First-principles data

Within DFT (PBE), GaSc2SbSeTe5 (space group Pm) is found to have a mixing enthalpy with respect to Pm GaSb3SeTe5 and Pm GaSc3SeTe5 of -2.938 meV atom⁻¹.